[PET-MAD-S 1.6 (machine-learned potential)] InAu6Ba2 (space group Fm-3m): polycrystalline shear modulus in the Voigt-Reuss-Hill approximation = 17.71 GPa, aggregate Young's modulus Y (VRH) = 48.79 GPa, c11 = 95.06 GPa, c12 = 52.21 GPa, c44 = 15.59 GPa, VRH Poisson's ratio = 0.378
[HSE06+D3] InHgTeI (space group P3m1): calculated minimum vertical band gap = 1.413 eV, hole effective mass (harmonic mean over directions) = 0.349 m0
[AK13] SnZr2S6 (space group P-3m1), -2.4% (0001) biaxial strain: calculated VBM–CBM gap = 1.45 eV
[PET-OMat-S (machine-learned potential)] AlNi5Nb2 (space group Pmmm) (remark: doubtful: it relaxed to a cell whose proportions differ from the given one's by over 8%): polycrystalline shear modulus in the Voigt-Reuss-Hill approximation = 36.64 GPa, aggregate Young's modulus Y (VRH) = 103.0 GPa, VRH Poisson's ratio = 0.406, polycrystalline longitudinal sound velocity = 5.358 km s⁻¹, aggregate shear-wave velocity VS = 2.134 km s⁻¹, ΘD (elastic) = 305.6 K
[MN15-L] HfGa2MgO6 (space group R3): calculated minimum vertical band gap = 4.748 eV
[r2SCAN+D3(BJ)] C20H28Cl2O4 (space group P2_1/c) (remark: doubtful): hole effective mass (harmonic mean over directions) = 5.489 m0
[SevenNet-l3i5 (machine-learned potential)] Zn3Pb2MgTe6 (space group P3m1) (remark: without LO-TO splitting): ω_max(Γ) = 229 cm-1
[DFT-HSE06] Rb2LaReN4 (space group I-4): mean atomic volume = 21.8 A^3/atom